Q: What does r²SCAN+rVV10 give for NiCp2 adsorbed on a free monolayer of MoS2 (coverage 0.72 per nm², intact)?
A: The net Bader charge of the adsorbate is 0.10 e, the vacuum level shift upon adsorption is -0.44 eV and the absolute value of the Hirshfeld magnetic moment on the adsorbate is 1.88 Bohr magnetons.

Task: estimate the r²SCAN+rVV10 result for MeSO3H adsorbed on α-cristobalite SiO2(101) with 4.9 single silanols per nm² (non-dissociative adsorption, θ = 0.61 nm⁻²).
Answer: net Bader charge of the adsorbate -0.01 e and vacuum level shift upon adsorption 0.43 eV